Simulation summary

formula & functional & remark & static dielectric constant \\
\hline
amorphous Hf84Mg16 oxynitride with 49% N & r2SCAN meta-GGA & a learned potential made the glass & 24.9 \\
Sn0.51Zn0.35In0.14O1.58 glass & r2SCAN meta-GGA & a learned potential made the glass & 14.8 \\
Ta0.69La0.31O2.19 glass & r2SCAN meta-GGA & a learned potential made the glass & 18.9 \\
Si0.38Ba0.35B0.27O1.515 glass & r2SCAN meta-GGA & a learned potential made the glass & 8.94 \\
La0.66Hf0.34O1.67 glass & r2SCAN meta-GGA & a learned potential made the glass & 23.8 \\
In0.57Zn0.26Sn0.11Hf0.06O1.455 glass & r2SCAN meta-GGA & a learned potential made the glass & 15.4 \\
Al0.47Ta0.33La0.2O1.83 glass & r2SCAN meta-GGA & a learned potential made the glass & 14.6 \\
Zr0.49Ti0.4Y0.11O1.945 glass & r2SCAN meta-GGA & a learned potential made the glass & 23.8 \\